Computed values

r2SCAN on HSE06 geometries run on monoclinic HfO₂ in P2₁/c, Ti_Hf defect, charge -2, spin 1, about C1 symmetry, nucleus: Hf with 7 O at 2.04 to 2.28 Å, 3.38 Å from the atom with the most spin (remark: hardly checked against measurements for such a metal; the isotropic part lacks core polarization) finished: isotropic component of the ¹⁷⁷Hf hyperfine tensor = 1.80 MHz, axial part (A∥ − A_iso)/2 of the ¹⁷⁷Hf hyperfine tensor = -0.14 MHz
DD-PBE0 on HSE06 geometries run on monoclinic hafnium zirconium oxide HfZrO₄ in Pc, Nᵢ defect, polar orthorhombic phase, Hf and Zr in alternate (001) planes, charge -2, spin 1/2, about C1 symmetry, nucleus: Hf with 8 O at 2.06 to 2.34 Å, 4.07 Å from the atom with the most spin (remark: this charge is never the stable one; the isotropic part lacks core polarization) finished: isotropic component of the ¹⁷⁷Hf hyperfine tensor = 30.7 MHz, axial part (A∥ − A_iso)/2 of the ¹⁷⁷Hf hyperfine tensor = 3.99 MHz